Simulation summary

We ran PBE+D3 on trigonal ordered Cs$_{0.5}$K$_{0.5}$Na$_4$Ba (space group P3m1, No. 156) (remark: doubtful: it includes the strain energy of another functional's geometry) and found that its mixing enthalpy with respect to P$\bar{6}$m2 KNa$_4$Ba and P$\bar{6}$m2 CsNa$_4$Ba is 0.295 meV/atom.